Calculated properties

r2SCAN+rVV10//rev-vdW-DF2 run on reaction MoCp2Cl2* → Mo(cyclo[CCHCHCHCH])CpCl2* + H* on Mo(110) (remark: the same calculation in rev-vdW-DF2 missed its lab check; it probably has a faster way to split; no saddle, as the path falls straight to the products; further bonds break past the saddle) finished: barrier along the proposed path, relative to the adsorbed reactant = 0.00 eV, apparent activation energy along the proposed path, relative to the reactant in the gas phase = -3.61 eV
r2SCAN+rVV10 run on P-doped silica glass (PSG, atomic P/Si = 1/8, Si32P4O74 supercell), reaction Si-O + NH3 → Si-NH2 + H-O of one molecule with one Si-O bond, at one 1.6 Å bond picked as typical, with the attacked Si bonded to 4 O, and the leaving O to 2 Si at an angle of 161° to the bond, at the transition state (remark: the glass is a bond-switching model; the attacked bond doesn't fully break) finished: Bader charge on Si at the site of attack = 3.23 e, leaving O Bader charge = -1.52 e, Bader effective charge of the N atom originating from the molecule = -1.52 e, Bader charge q(H) of the transferred atom = 0.57 e
PBE0-D3(BJ)//ωB97X-D3(BJ) run on the gas-phase dissociative ionization e⁻ + Co(CO)(NO)(NCMe) → Co(CO)(NO)⁺ + MeCN + 2 e⁻, NCMe: acetonitrile (remark: not checked against measurements) finished: thermodynamic threshold energy at 0 K = 8.59 eV
r2SCAN-D4/SMD//B3LYP-D4 run on HF-mediated hydrolysis of the Si–Br bond on halogen-etched silicon in aqueous media (cluster model: SiH(SiH3)2–Br), 3 further explicit waters, etchant at 1 mol/L, an alternative to the lowest path found, direct path with no adduct (remark: this method missed its lab check) finished: ΔG‡(25 °C, largest rise from reactants or any earlier minimum) = 41.9 kJ mol⁻¹
r2SCAN+rVV10 run on Si4O5N2 glass, reaction Si-N + H2O → Si-OH + H-N of one molecule with one Si-N bond, at one 1.73 Å bond picked as typical, with the attacked Si bonded to 2 O and 2 N, and the leaving N to 3 Si at angles of 107° and 129° to the bond (remark: this method missed its lab check on reaction energies; a learned potential made the glass; the attacked bond doesn't fully break) finished: Gibbs free energy of reaction at 25 °C with each gas at 1 bar = 1.36 eV, Gibbs free energy of reaction at 400 °C with each gas at 1 bar = 2.00 eV, Gibbs free energy of reaction at 900 °C with each gas at 1 bar = 2.82 eV
r2SCAN+rVV10//rev-vdW-DF2 run on the reaction TiF4* + Al* → TiF3* + AlF* on Al-terminated Al3Ti(110) (remark: the same calculation in rev-vdW-DF2 missed its lab check; may include the slab's own magnetism; the saddle is only one stage's, and another may be higher; DFT didn't follow the whole path) finished: transition-state energy relative to the separately adsorbed reactants = 0.82 eV
RPBE run on Al-terminated θ-CuAl2(110) / 4 atomic planes of hcp Ru(0001) / Al-terminated θ-CuAl2(110) junction, listed from the bottom up, matched at 1:3:1 surface cells, strained by up to 3.1%, close-packed rows parallel (remark: the same calculation in r2SCAN missed its lab check; an idealized interface) finished: ideal work of adhesion between the ruthenium layer and the CuAl2 above it = 2.92 J/m2
r²SCAN run on a-InZnO (In:Zn = 1:1), In atom (bonded to 5 O; 3.52 Å from the defect) at interstitial H (charge +1; as a hydroxyl; nearest metals Zn at 2.5 Å, In at 2.6 Å, In at 2.6 Å, Zn at 2.6 Å and Zn at 2.9 Å) (remark: such values missed their lab check, which had only other elements; a learned potential made the glass; includes a lasting rearrangement of the glass) finished: ¹¹⁵In quadrupolar coupling constant C_Q = -99 MHz, quadrupole asymmetry parameter η = 0.71
r²SCAN run on Si, Pd_i defect, in its lowest form at each charge finished: Ω_rel at q = 0 = 7.8 Å^3, strain derivative of the formation energy in charge state 0 under tensile biaxial strain in the (001) plane = -59 meV/%, dE_f/dε (uniaxial stress ∥ [110], tensile ε > 0, q = 0) = -28 meV/%
transition-state theory on r2SCAN+rVV10 run on bare Ru(0001), reaction [C6H17N2Si]* + Hf(MeCp)2Me(OMe) → Me* + [C6H17N2Si]Hf(MeCp)2(OMe)* (Hf(MeCp)2Me(OMe) = methoxo(methyl)bis(methylcyclopentadienyl)hafnium) at a full inhibitor layer of bis(dimethylamino)dimethylsilane (bound by SiMe2(NMe2)2 → SiC6H17N2* + ½ H2; 1.9 per nm²), 1.57 nm² cell, gas at 10 Pa (remark: not checked against measurements; an unconfirmed saddle; with estimated vibrations) finished: log10 of the frequency factor for reaction of the adsorbed molecule in s⁻¹ at 250 °C = 10.5, log10[k(250 °C)/s⁻¹] for the adsorbed precursor state reacting = -6.6
LC-ωPBE-D3(BJ)/SMD//B3LYP-D4 run on wet-etch step in which HBr in water breaks the In-P bond of the InP cluster model In(OH)2(H2O)-PH2, 3 further explicit waters, etchant at 1 mol/L, its parts already together, a path on which the metal first binds the new group (remark: this method missed its lab check; includes the metal's uptake of water; the metal may hold too few waters) finished: Gibbs free energy of the reactant complex relative to the separated reactants at 25 °C = -49.1 kJ mol⁻¹, Gibbs free energy change at 25 °C from the separated reactants to transition state 1 (In-Br bond-forming step) = -31.1 kJ mol⁻¹, relative free energy of the pre-cleavage intermediate carrying a new non-aqua ligand on the metal (25 °C, sum of isolated reactants set to zero) = -61.0 kJ mol⁻¹, Gibbs energy of the second transition state relative to the separated reactants (In-O forms, In-P breaks and H transfer, 25 °C) = 61.1 kJ/mol, Gibbs free energy of the product complex relative to the separated reactants at 25 °C = -41.0 kJ mol⁻¹
HSE06 on r2SCAN geometries run on InGaZnO4 in the amorphous phase, O vacancy holding one H (charge 0; as H on metal; the missing O was bonded to 1 In and 3 Zn; nearest metals In at 1.6 Å, Zn at 2.2 Å, Zn at 2.3 Å, Zn at 3.0 Å and In at 3.2 Å) (remark: not checked against measurements; a learned potential made the glass; it may ionize in a larger cell; this form is never the stable one in HSE06) finished: standard deviation of the full EPR spectrum due to In, Ga and H hyperfine splittings = 464.9 mT, standard deviation of the full EPR spectrum due to In, Ga and H hyperfine splittings excluding the largest-contributing nucleus = 21.7 mT, normalized participation ratio of the spin density (~170-atom cell) = 0.041
PBEsol + Boltzmann transport with a constant relaxation time run on Sc3OsC4 (#12), r2SCAN structure, axes b < c < a (remark: the same calculation in r2SCAN missed its lab check on Hall coefficients for a constant mean free path; may not be converged; so anisotropic that a polycrystal's value can lie far from the mean) finished: orientation-averaged normal Hall coefficient at 295 K (low field, negative for n-type conduction) = 1.32 ×10⁻¹⁰ m³/C
PBEsol ΔSCF on r2SCAN geometries run on ZrO2 (amorphous) between the (111) faces of two platinum electrodes, Zr atom (bonded to 6 O at 2.00 to 2.27 Å; 3.9 Å into the amorphous ZrO2 from the electrode's outer plane) in a stack (remark: atoms' shifts narrowly missed their lab check; one small model of the interface; the shift's zero is unsure by a few tenths of an eV) finished: zirconium 3d binding energy minus its average over the amorphous ZrO2 region 3 to 5.5 Å away from the metal = 0.07 eV, initial-state Zr 3d binding-energy shift, referenced to the average in the a-ZrO2 at 3–5.5 Å from the metal = 0.06 eV, final-state (relaxation) component of the Zr 3d chemical shift referenced to the mean peak position in amorphous ZrO2 at 3 to 5.5 Å from the metal = 0.01 eV
PW6B95-D3(BJ)//ωB97X-D3(BJ) run on gas-phase reaction SiCl(CH3)3 + HOSiH2OSiH2OH → Si(CH3)3(OSiH2OSiH2OH) + HCl, second reactant: a molecular model of a pair of neighbouring silanols; surface modeled: silica (remark: not checked against measurements) finished: H(products) − H(reactants) at 298 K = -18.0 kJ mol⁻¹
scalar-relativistic Hartree-Fock run on an isolated pair of neutral Sc and Sr atoms, lowest electronic state found, relative to the separate atoms (remark: not checked against measurements) finished: pair potential V(r) at r = 0.25 Å = 8550.7 eV, pair potential V(r) at r = 0.3 Å = 5625.5 eV, pair potential V(r) at r = 0.35 Å = 3927.4 eV, pair potential V(r) at r = 0.4 Å = 2710.7 eV, pair potential V(r) at r = 0.45 Å = 1920.0 eV, pair potential V(r) at r = 0.5 Å = 1407.3 eV
r²SCAN run on In2O3 in the amorphous phase, In atom (with a share of the trapped electrons; neighbours O at 2.11, 2.11, 2.17 and 2.22 Å; nearest metal In at 3.11 Å; 1.99 Å from the defect) at an O vacancy (charge 0; the missing O was bonded to 4 In; nearest metals In at 2.0 Å, In at 2.0 Å, In at 2.4 Å, In at 2.7 Å and In at 4.0 Å) (remark: a learned potential made the glass; it may ionize in a larger cell) finished: change in atomic-sphere s occupancy Δn_s (same atom, with the defect minus without) = 0.08
ωB97M-V/SMD//B3LYP-D4 run on wet-etch step in which HF in water breaks the Si-N bond of the SiCN cluster model Si(NH2)3-N(CH3)2, 3 further explicit waters, etchant at 1 mol/L, associative path (remark: this method missed its lab check) finished: Gibbs free energy of the reactant complex relative to the separated reactants at 25 °C = -31.4 kJ mol⁻¹, Gibbs free energy change at 25 °C from the separated reactants to transition state 1 (Si-F bond-forming step) = -8.0 kJ mol⁻¹, relative Gibbs energy of the intermediate adduct (25 °C, separated reactants taken as zero) = -54.2 kJ mol⁻¹, free energy of the second transition state (Si–N bond breaking) relative to the isolated reactants at 25 °C = -45.5 kJ mol⁻¹, Gibbs free energy of the product complex relative to the separated reactants at 25 °C = -99.1 kJ mol⁻¹
ωB97M-V//r2SCAN+rVV10 run on a-HfO2 (6.7 OH/nm²), reaction [C2H5S]* + Hf(NMe2)4 → NMe2* + [C2H5S]Hf(NMe2)3 (Hf(NMe2)4 = tetrakis(dimethylamido)hafnium) at a full inhibitor layer of ethanethiol (bound by EtSH + OH* → C2H5S* + H2O; 3.3 per nm²), 1.19 nm² cell (remark: not checked against measurements; one patch of a glass that a learned potential made) finished: reaction energy from the separated reactants to the separated products = 0.21 eV
HSE run on MgCu2 (#227), r2SCAN structure finished: ρλ at constant λ = 7.73 ×10⁻¹⁶ Ω m²
r2SCAN on r2SCAN+rVV10 geometries run on β-Si3N4 (0001) with surface densities of 6.0 nm⁻² for NH2 and 6.0 nm⁻² for NH, surface N atom (bonded to 3 H and Si; donating an H bond to Cl, donating an H bond to N; level with the adsorbate-free surface's top heavy atom) beside intact adsorbed TaCl5, coverage 0.67 per nm² (remark: a bond of the surface opens) finished: atoms-in-molecules (AIM) charge on N in the ground state = -1.53 e, final-state Bader charge of N, including the core-hole charge = -1.46 e
r2SCAN+rVV10 run on fully oxygen-covered TiN(111), with the O adatoms extending the N sublattice and a third of them carrying H, surface O atom (bonded to 3 Ti, and to Al of the adsorbate; 0.1 Å above the adsorbate-free surface's top heavy atom) beside intact adsorbed AlMe2Cl, coverage 1.08 per nm² (remark: an idealized termination) finished: interatomic distance between bonded O and Ti atoms = 2.09 Å, O(surface)-Al(adsorbate) bond distance = 1.87 Å
B2GP-PLYP-D3(BJ)//ωB97X-D3(BJ) run on gas-phase dissociative ionization e⁻ + Ru(dmbd)(CO)3 → Ru(CO)3 + dmbd⁺ + 2 e⁻, dmbd: 2,3-dimethylbutadiene (remark: not checked against measurements) finished: thermodynamic threshold energy at 0 K = 11.50 eV
optB88-vdW//rev-vdW-DF2 run on the reaction SiH3CH3* → SiH2CH3* + H* on Si-terminated PtSi(011) (axes b < a < c) (remark: not checked against measurements) finished: reaction energy E_rxn, non-interacting separate adsorbates = -1.30 eV